Calculations on AcRhSbO [P4/nmm] with r2SCAN yield a magnitude of e²qQ/h at the Sb site of 60.6 MHz, a maximum antimony nuclear quadrupole resonance (NQR) frequency of 18.2 MHz, a Vzz at the O nucleus of 0.65 ×10²¹ V/m², a η of the EFG at O of 0.00, a magnitude of e²qQ/h at the O site of 0.405 MHz and a maximum oxygen nuclear quadrupole resonance (NQR) frequency of 0.121 MHz.

Calculations on cubic SrPtAl [P213] with r2SCAN yield a ratio of absorption cross-section to particle volume for a small sphere suspended in water at wavelengths of 400 to 700 nm of 24 μm²/μm³ and a ratio of absorption cross-section to particle volume for a small sphere suspended in water at wavelengths of 700 to 1350 nm of 8.6 μm²/μm³.

With r2SCAN, we obtain for tetragonal EuMo2Ge2N [P4/mmm] a magnitude of e²qQ/h at the Mo site of 6.39 MHz, a maximum molybdenum nuclear quadrupole resonance (NQR) frequency of 1.91 MHz, a Vzz at the Ge nucleus of 3.49 ×10²¹ V/m², a η of the EFG at Ge of 0.00, a magnitude of e²qQ/h at the Ge site of 16.6 MHz and a maximum germanium nuclear quadrupole resonance (NQR) frequency of 2.76 MHz.

With r2SCAN, we obtain for tetragonal Sc2Ni2In [P4/mbm] a nearest-neighbour Ni–Ni distance of 2.48 Å, a NN Sc–Ni separation of 2.66 Å and a NN Ni–In separation of 2.83 Å.

Calculations on ScZr2ZnO [P4/mmm] with r2SCAN yield an average imaginary part of the interband relative permittivity (800–2500 nm) of 25.

Calculations on monoclinic Ba2Zn(PO4)2 [C2/m] with r²SCAN shifted to the HSE06 gap yield a direct absorption edge (α = 1 μm⁻¹) of 6.63 eV, a theoretical absorption threshold measured from the band-gap energy of 1.20 eV, a direct absorption edge (α = 10 μm⁻¹) of 7.40 eV, an α at 589 nm (direct transitions only) of 0.00 per μm and a photovoltaic efficiency limit of a 0.5 μm film from direct optical transitions of 0.0 %.

With r2SCAN, we obtain for monoclinic Cu6Se2S [C2/m] an average Cu Bader charge of 0.35 e, an average Se Bader charge of -0.59 e and an average S Bader charge of -0.89 e.

With r2SCAN, we obtain for orthorhombic BiCdVO5 [Pna21] an occupation n_3d per V atom of 2.9, a band center ε_3d − E_VBM of occupied V states of -3.34 eV, an occupation n_2p per O atom of 4.9 and a band center ε_2p − E_VBM of occupied O states of -2.38 eV.

Calculations on monoclinic Ca5MnCl12 [C2/m] with r²SCAN+U+rVV10 yield an average Ca Bader charge of 1.59 e, an average Mn Bader charge of 1.46 e and an average Cl Bader charge of -0.79 e.

With r2SCAN, we obtain for rhombohedral PdF3 (palladium(II) hexafluoropalladate(IV)) [R-3c] a Vzz at the F nucleus of 21.3 ×10²¹ V/m² and a η of the EFG at F of 0.42.

Calculations on the 99Ru Mössbauer spectrum of BaRuGe [P4/nmm] with r²SCAN+rVV10 yield a Ru isomer shift relative to Ru metal of -0.44 mm/s, a signed quadrupole coupling constant (QCC) of Ru of 0.58 mm/s, a Vzz at the Ru nucleus of 7.47 ×10²¹ V/m² and a η of the EFG at Ru of 0.00.

Calculations on orthorhombic AgHgSF [Pmma] with r2SCAN yield an energy above the convex hull of 50 meV/atom, an E_coh of 2.50 eV per atom, a mass per unit volume of 6.88 g/cm³ and an E_form (SOC) of -0.709 eV per atom.